First-principles data

Crystal	Space group	Method	Result
ZrNbIr10	C2/m	r²SCAN+SOC	electronic DOS in a window of about ±0.4 eV centered on the Fermi energy 0.720 states/eV per atom
Ge6TiTe8	R-3	rev-vdW-DF2	calculated min. direct gap 0.612 eV